## Si(111) surface with each topmost Si atom capped by a single OH, etch step (*Si)3Si(OH) + HF(g) → (*Si)2SiF(OH) + *SiH (HF breaking the Si-Si back bond), cell area 1.15 nm²
HSE06-D3(BJ)//r²SCAN+rVV10 results
remark: not checked against measurements
binding energy of the reactant to the surface (negative if bound): -0.74 eV
E_rxn (product minus isolated reactants): -0.57 eV

## surface-fluorinated wurtzite ZnO(10-10), θ(F) = 11.9 nm⁻², ligand transfer F* + Htfac → tfac* + HF (tfac = trifluoroacetylacetonate), which hands tfac to a top Zn atom (originally bonded to 4 F and 1 O), 1.34 nm² supercell
RPBE//r²SCAN+rVV10 results
remark: not checked against measurements; the surface is metastable, as it has a lower form
initial-state adsorption energy E_ads (negative values indicate binding): 0.66 eV
ΔE (separated reactants → separated products): 0.75 eV
E(adsorbed products) − E(separated reactants): 0.86 eV
E_des of the gaseous product: -0.11 eV
reaction energy from the separated reactants to the separated products, in the surface's lowest form found: 1.03 eV

## bare Ge(100)-p(2×2), buckled-dimer reconstruction, reaction ZnEt2 → ZnEt* + Et* (dissociative adsorption), 1.28 nm² supercell
rev-vdW-DF2//r²SCAN+rVV10 results
remark: not checked against measurements
binding energy before reaction (negative if bound): -0.65 eV
energy change on going from the separated reactants to the product: -1.90 eV
reaction energy relative to the separated reactants, product at the best site found: -1.97 eV

## hydroxylated α-phase Al₂O₃(0001) at 15.3 bridging OH per nm², reaction O-H* + SnMe4 → O-SnMe3* + CH4 (first ligand exchange), cell area 1.37 nm²
RPBE//r²SCAN+rVV10 results
remark: not checked against measurements
initial-state adsorption energy ΔE_ads (negative if energetically favourable): 0.31 eV
reaction energy with reactants and products at infinite separation: 0.08 eV
ΔE_rxn (separated reactants → separated products, best site found): 0.07 eV
energy change on going from infinitely separated reactants to surface-bound products, before any desorb: 0.17 eV
gaseous product desorption energy: -0.09 eV

## α-cristobalite SiO2(101) with 4.9 single silanols per nm², reaction O-SiHMe(OEt)* + O3 → O-SiMe(OEt)(OOOH)* (oxidant's insertion; following O-H* + SiHMe(OEt)2 → O-SiHMe(OEt)* + EtOH; the grafted Si is bonded to one O of the surface), 1.63 nm² cell
r²SCAN+rVV10 results
remark: not checked against measurements
binding energy before reaction (negative if bound): -0.33 eV
energy change on going from the separated reactants to the product: -3.88 eV
reaction energy relative to the separated reactants, product at the best site found: -4.03 eV

## (010)-oriented YF₃ surface, ligand transfer F* + Si(CH3)4 → CH3* + SiF(CH3)3, which hands CH3 to a top Y atom (originally bonded to 8 F), 1.66 nm² supercell
r²SCAN+rVV10 results
remark: not checked against measurements
initial-state adsorption energy E_ads (negative values indicate binding): -0.44 eV
ΔE (separated reactants → separated products): 1.27 eV
E(adsorbed products) − E(separated reactants): 0.50 eV
E_des of the gaseous product: 0.77 eV

## NH₂/NH-terminated β-Si₃N₄(0001) (6.0 NH₂/nm², 6.0 NH/nm²), etch step (*N)2SiF2 + PF3(g) → (*N)SiF3 + *N(PF2) (PF3 breaking the Si-N back bond; once the site has reacted with 1 HF; the site also has a dative bond to *NH2), cell area 1.50 nm²
HSE06-D3(BJ)//r²SCAN+rVV10 with a ωB97M-V cluster correction results
remark: not checked against measurements
binding energy of the reactant to the surface (negative if bound): -0.43 eV

## fluorinated rutile SnO2(110), with 9.3 F per nm², ligand transfer F* + HBr → Br* + HF, which hands Br to a top Sn atom (originally bonded to 5 O and 1 F), 1.29 nm² cell
RPBE//r²SCAN+rVV10 results
remark: not checked against measurements; sensitive to the slab's thickness
initial-state adsorption energy E_ads (negative values indicate binding): 0.01 eV
ΔE (separated reactants → separated products): -0.19 eV
E(adsorbed products) − E(separated reactants): -0.15 eV
E_des of the gaseous product: -0.04 eV

## clean GaN(10-10) surface, reaction GeH4(g) → GeH3* + H* (dissociative adsorption; GeH3 goes to the N atom and H to the Ga atom) at two top atoms that face each other across a trough (bare Ga and bare N), 1.32 nm² supercell
HSE06-D3(BJ)//r²SCAN+rVV10 results
remark: not checked against measurements
binding energy before reaction (negative if bound): -0.57 eV
energy change on going from the separated reactants to the product: -1.51 eV
reaction energy relative to the separated reactants, product at the best site found: -1.97 eV

## clean AlAs(001)-c(4×4)β, reaction SiH4(g) → SiH3* + H* (dissociative adsorption) at the two atoms of one dimer (bare As and bare As), the dimer is the middle one of its block, 1.28 nm² cell
HSE06-D3(BJ)//r²SCAN+rVV10 results
remark: not checked against measurements
initial-state adsorption energy ΔE_ads (negative if energetically favourable): -0.33 eV

## LiF(100), ligand transfer F* + GaCl3 → Cl* + GaFCl2, which hands Cl to a top Li atom (originally bonded to 5 F), 1.18 nm² cell
rev-vdW-DF2//r²SCAN+rVV10 results
remark: not checked against measurements
initial-state adsorption energy E_ads (negative values indicate binding): -1.04 eV
reaction energy from the separated reactants to the separated products, in the surface's lowest form found: 0.71 eV

## bare anatase TiO2(101), reaction SiH(NMe2)3 → SiH(NMe2)2* + NMe2* (dissociative adsorption), 1.16 nm² cell
rev-vdW-DF2//r²SCAN+rVV10 results
remark: not checked against measurements
initial-state adsorption energy ΔE_ads (negative if energetically favourable): -1.25 eV
relative energy of the product (non-interacting reactants taken as zero): -1.24 eV
reaction energy from the separated reactants to the product, at the best site found: -1.68 eV